With r2SCAN+rVV10, we obtain for the reaction MoO2Cl2 → MoOCl2* + O* on Ru(0001), with a full layer of H in fcc hollows (1.01 nm² cell) (remark: this method missed its lab check on barriers) an activation barrier from the adsorbed state of 0.93 eV and a ΔE‡ relative to the separated reactants of 0.45 eV.